DFT results

Formula, Space group, System, Theory, Remark, Result
FeSr2As2O6, No. 12, "neutral missing oxygen atom (v_O) (3-fold site), 33-atom cell", PBEsol, -, largest shift of a host atom 0.717 Å
Hf3Si2, No. 127, -, rev-vdW-DF2, -, density of states within about 0.4 eV of the Fermi level 0.638 states/eV per atom
MnK2Se2, No. 72, -, r2SCAN, not the ground state, largest spin moment on one atom 4.428 μB
GeTe, -, freestanding sheet, PBEsol, -, electron affinity 3.62 eV
Cs2TeO2F4(010) surface, No. 12, 6.3 Å film, r2SCAN, -, ionization potential 6.03 eV
PtAu4, I4/m, "(101) surface, 3.4 Å film", r2SCAN+SOC, -, work function 5.26 eV
BiAgRb2Cl6(100) surface, No. 87, 11.0 Å film, LDA, -, ionization potential 6.02 eV
RhNiCuGa, F-43m, "(110) surface, 4.1 Å film", PBEsol, -, work function 4.93 eV
Ge6TeSe2S3, No. 1, -, rev-vdW-DF2, -, energy of formation -0.33 eV per atom
Cu3Co2Zr3, No. 157, "neutral missing zirconium atom (v_Zr), 24-atom cell, from the pure elements", r2SCAN, -, defect formation energy 3.56 eV
MoW4S6Te4, -, freestanding sheet, PBEsol, doubtful, electron affinity 3.45 eV
HfTa2Nb2, -, "(0001) film, about 10 Å thick (on the ordered crystal's own axes)", r2SCAN, -, work function 4.01 eV
Ni2MnMgN, No. 123, -, PBEsol+DMFT, -, largest lasting moment of a d shell in the paramagnet 3.174 μB; largest instantaneous moment of a d shell 3.382 μB
CaGeO3, C2/c, "(001) surface, 10.7 Å film", HSE06, -, electron affinity 2.16 eV
TiAu4, C2/m, "Sn substituting for Au, 1 in 24", r2SCAN, -, substitution energy 1.30 eV
AgV2O6, No. 2, -, PBEsol+U, -, largest spin moment on one atom 0.421 μB
Ga9Fe13, No. 12, "neutral hydrogen at an interstitial site (H_i), 44-atom cell, Fe-rich", PBEsol, -, defect formation energy 0.33 eV
In2Ga2Se3Te, Pm, -, vdW-DF, -, volume 33.0 Å³ per atom
GaS(100) surface, No. 58, 10.4 Å film, r2SCAN, -, surface energy 0.18 J/m²
CsKMgSnS4, I222, -, HSE06, -, hole mass (harmonic mean over directions) 0.878 m_e; energy of mixing from Cs2MgSnS4 and K2MgSnS4 in the I-42m structure 9.671 meV/atom
Au2Sr3, No. 148, "silver-on-gold substitution (Ag_Au), 1 in 12", PET-MAD-S 1.6 (machine-learned potential), -, substitution energy 1.19 eV
Co2Ir(11-20) surface, No. 187, 3.9 Å film, HISS, "not the ground state; doubtful: the run may have ended in a false, metastable or unconverged electronic or spin state", net moment 1.49 μB per atom
ScGe3, Cmcm, "neutral B interstitial, 32-atom cell", PBEsol, -, density of states within about 0.4 eV of the Fermi level 0.291 states/eV per atom
Al2AuSc3(110) surface, No. 123, 7.2 Å film, r2SCAN, -, work function 3.97 eV